Computed values

When atomic sulfur (one atom) on free-standing single-layer graphene with one V_C defect is calculated with rev-vdW-DF2 on r2SCAN+rVV10 geometries (remark: r2SCAN+rVV10 missed the one such barrier measured; partly strain, at r2SCAN+rVV10's lattice constant), the energy relative to an adatom on the pristine sheet (at the transition state for passing through) is -3.77 eV. We ran r2SCAN+rVV10 on an individual C atom on a suspended single-layer h-BN membrane with an isolated nitrogen monovacancy (side-asymmetric relaxed defect, upper side defined by convention) (remark: barely checked against measurements) and found that its energy relative to an adatom on the pristine sheet (at its deepest site) is -10.11 eV. We ran rev-vdW-DF2 on r2SCAN+rVV10 geometries on one In atom on a free-standing trigonal-prismatic (1H) WSe2 monolayer missing one Se atom from its upper face (remark: the same calculation in r2SCAN+rVV10 missed its lab check) and found that its energy relative to an adatom on the pristine sheet (at its deepest site) is -1.20 eV.